Simulation summary

r2SCAN on HSE06 geometries run on monoclinic HfO2, O-site vacancy paired with F replacing O, charge 0, spin 1/2, on the O site with 4 Hf at a mean 2.20 Å and the O site with 3 Hf at a mean 2.08 Å, about C1 symmetry, nucleus: Hf with 6 O at 2.04 to 2.25 Å, 3.29 Å from the atom with the most spin finished: Voronoi spin population of the atom = 0.086 electrons
RPBE//r2SCAN+rVV10 run on α-quartz SiO2(10-10) with 7.6 vicinal silanols per nm², etch step (*O)3Si(OH) + HF(g) → (*O)3SiF + H2O(g) (HF replacing OH), 1.31 nm² cell (remark: not checked against measurements) finished: ΔE_ads prior to reaction (< 0 when bound) = -0.32 eV, ΔE_rxn with reactants and products at infinite separation = -0.05 eV, energy of the adsorbed products relative to the separated reactants = -0.40 eV, desorption energy of the gas-phase product = 0.36 eV
PBE0-D3(BJ) run on gas-phase reaction SnCl3(NH2) → SnCl3 + NH2 (remark: not checked against measurements) finished: BDE_298 = 285.2 kJ mol⁻¹, reaction entropy ΔSr (298 K, 1 bar) = 150 J/(mol K)
ωB97M-V//ωB97X-D3(BJ) run on O atom loss from gaseous HNO3 to form HONO, parent molecule: nitric acid (remark: not checked against measurements) finished: bond strength (BDE, 0 K) = 3.14 eV
PBEsol on HSE06 geometries run on indium gallium zinc oxide (InGaZnO4) (P2/m, no. 10), Co replacing Ga, Ga and Zn ordered in rows, charge 0, spin 2, about Cs symmetry, nucleus: Ga with 5 O at 1.88 to 2.10 Å, 3.08 Å from the atom with the most spin finished: e²qQ/h for ⁶⁹Ga = 4.85 MHz, Voronoi spin population of the atom = -0.002 electrons
ωB97M-V//r2SCAN+rVV10 run on acetic acid adsorbed on a free monolayer of MoS2, with one top S in 16 missing, coverage 0.72 per nm², intact (remark: not checked against measurements) finished: adsorption energy (negative if bound) = -0.44 eV
B2GP-PLYP-D3(BJ)//ωB97X-D3(BJ) run on gas-phase EI fragmentation pathway Ir(CO)3 + e⁻ → [Ir(CO)2]⁺ + CO + 2e⁻ (remark: not checked against measurements; a ground state's spin is unsure) finished: 0 K thermochemical limit for the reaction = 10.04 eV
PBEsol run on zinc-blende AlP (F-43m), F on P's site, charge +2, F relaxed off the site finished: distance r(F–Al) to the 2 nearest Al atoms adjacent to F or to its site before relaxation = 1.92 Å, F–Al bond-stretching force constant k (2 closest Al among the neighbours of F and of its original site) = 2.5 eV/Å², d(F–Al) for the 3rd–4th closest Al atoms among the neighbours of F and of its original site = 3.47 Å, F–Al stretching force constant for the 3rd to 4th nearest Al among the neighbors of F and of its initial site = -0.4 eV/Å²